DFT results

crystal	space group	system	functional	remark	substitution energy [eV]
BiTl2ScS4	#10	Ge_{Bi}, 1 in 4	DFT (r2SCAN)	-	1.04
InAg2	#187	Sn_{In} (site 1 of 3), 1 in 16	DFT (PBEsol)	-	0.24
Ba4PoI4	#12	Te_{I} (5-fold site), 1 in 12	DFT (PBEsol)	-	-0.26
BaCF	#12	N_{C}, 1 in 8	PBEsol+D3(BJ)	doubtful: it includes the strain energy of another functional's geometry	-1.83
iron digermanide	#140	Sb_{Fe}, 1 in 8	MACE-MPA-0 (machine-learned potential)	-	2.12
InTi2N	#166	Ga_{In}, 1 in 7	mBEEF	doubtful: it includes the strain energy of another functional's geometry	-0.34
Ta2Ni2GeSi	Pmc21	As substituting for Si, 1 in 4	hybrid DFT (HSE06)	doubtful: it includes the strain energy of another functional's geometry	0.41
ordered AlAs0.5Sb0.5	#122	Pb_{Al}, 1 in 20	LAK	doubtful: it includes the strain energy of another functional's geometry	1.69
BaTiO3	C2221	Ni substituting for Ti (site 1 of 2), 1 in 6	DFT (r2SCAN)	-	8.44
La8Rh3Co	R-3m	Zr substituting for La (next to 3 Rh), 1 in 16	r²SCAN-L	doubtful: it includes the strain energy of another functional's geometry	0.85
PdAsS	P213	P substituting for S, 1 in 8	DFT (PBEsol)	-	0.19
Mg5P8	#12	Ca_{Mg} (site 3 of 3), 1 in 10	DFT (LDA)	doubtful: it includes the strain energy of another functional's geometry	-1.28
Ti5Ge3	#193	Fe_{Ti} (8-fold site), 1 in 20	TM	doubtful: it includes the strain energy of another functional's geometry	1.15
4H-carborundum	#186	Cl_{C} (site 1 of 2), 1 in 16	DFT (PBEsol)	-	4.17
hcp elemental ruthenium	#194	Ta_{Ru}, 1 in 36	DFT (r2SCAN)	-	-0.70
HfNb5C3N3	P3m1	Pb substituting for Hf, 1 in 4	r²SCAN+SOC	doubtful: it includes the strain energy of another functional's geometry	8.27
β-W-type InNb3	-	Pd_{In}, 1 in 8	DFT (r2SCAN)	doubtful	-0.42
A15 Mo3Al	Pm-3n	Bi substituting for Mo, 1 in 24	DFT (r2SCAN)	-	4.09
Ga7P5Sb2	#8	Sn_{Ga} (site 3 of 7), 1 in 21	r²SCAN+rVV10	-	1.54
MoTa3As4P4	#8	W_{Ta} (next to 5 As, 3 P and 3 Ta), 1 in 9	PET-OMat-S (machine-learned potential)	-	0.79
AlFeGe	#131	Co_{Fe}, 1 in 8	r²SCAN+rVV10	-	-0.56
BeAg2SnSe4	I-42m	B substituting for Be, 1 in 4	vdW-DF3-opt2	doubtful: it includes the strain energy of another functional's geometry	1.81
La4GePTe2	#10	Br_{P}, 1 in 4	DFT (r2SCAN)	-	0.20
Zn3Cu2Y	#191	Cd_{Cu}, 1 in 12	PET-OMat-S (machine-learned potential)	-	0.56